Calculated properties

An isolated sheet of VSSe was studied in DFT (PBEsol), where its mean NN distance equals 2.381 Å, its distance between the outermost atomic planes equals 3.070 Å, its lattice parameter a equals 3.205 Å and its mean bond length between the V site and its 6 nearest neighbours equals 2.406 Å. Within PBE+U, NaBiTi$_2$O$_6$ (sodium bismuth titanate) in P4mm (remark: doubtful) is found to have a hole effective mass m$_h$* harmonically averaged over directions of 1.553 m_e. KLiSO$_4$ (lithium potassium sulfate) in P6$_3$ was studied in DFT (PBE), where its formation energy per atom equals -1.93 eV atom⁻¹. Within PET-MAD-S 1.6 (machine-learned potential), AuCoSn2 in P3m1 (+0.5% biaxial strain in the (0001) plane) is found to have a cell volume per atom of 19.6 Å³ per atom. Within optB88-vdW, SrC2N2S2 in C2/c (remark: doubtful) is found to have a hole effective mass m$_h$* harmonically averaged over directions of 1.572 m_e. Within DFT (PBEsol), InBN2 in P3m1 is found to have a lowest zone-center optical phonon frequency (negative if imaginary) of 176.9 cm⁻¹. SiSn in Cm (-1.5% biaxial strain parallel to (001)) was studied in GFN1-xTB (tight binding), where its ΔE vs. the undeformed cell equals 1.801 meV per atom and its ⟨σ$_∥$⟩ (tension positive) equals -0.219 GPa. Within DFT (PBE), ScYN$_2$ in P3m1 (+3% strain along [0001], no Poisson relaxation) is found to have a mean NN distance of 2.366 Å, a shortest bond length from N to its first coordination sphere of 2.334 Å and a longest N–neighbour distance in the first coordination sphere of 2.430 Å. Within DFT (PBE), Cd$_4$S$_3$Se in P$\bar{4}$3m (+2% strain along [110], no Poisson relaxation) is found to have a hole effective mass m$_h$* harmonically averaged over directions of 0.240 m_e, a ΔE vs. the undeformed cell of 2.143 meV per atom and an axial stress under uniaxial loading (tensile positive) of 1.531 GPa. Sn$_2$GeSiO$_8$ in I$\bar{4}$ (+1.5% biaxial strain parallel to (100)) was studied in PET-OMat-S (machine-learned potential), where its ΔE vs. the undeformed cell equals 2.227 meV per atom and its ⟨σ$_∥$⟩ (tension positive) equals 2.065 GPa. Within PBE+D3(BJ), InGa3Se3S in P3m1 is found to have a hole effective mass m$_h$* harmonically averaged over directions of 0.244 m_e, a G$_H$ of 19.08 GPa, a modulus of elasticity (Hill average) of 47.41 GPa, an elastic tensor component C$_{11}$ of 86.88 GPa and an elastic tensor component C$_{12}$ of 24.24 GPa. AlCuSb$_2$P$_2$ in C2 was studied in MACE-MPA-0 (machine-learned potential), where its cell volume per atom equals 21.7 Å³ per atom.